DFT results

According to r²SCAN+D3(BJ), tetragonal CaTiO3 perovskite (uniaxial strain ε = -1.5% along [110]) (remark: doubtful) has a conduction-band effective mass of 0.89 m₀. At the GGA-PBEsol level, Au2Ag6Bi (space group Immm) (remark: doubtful) shows an electronic density of states near the Fermi level (within about 0.2 eV) of 0.251 states/eV per atom.